Computed values

r2SCAN+rVV10 predicts that an isolated slab with 4 metal-atom layers built from bulk ferroelectric Pca21 Hf0.5Zr0.5O2 in the (010) orientation (c as the polar axis, Hf and Zr alternating plane by plane, 2 O removed from each face of the 27 Å² slab cell with 2 F added for each one) (remark: not checked against measurements; it may have no barrier to the lower form; only metastable) has a ΔE above the lowest-energy configuration found for the same film of 147 meV per cation.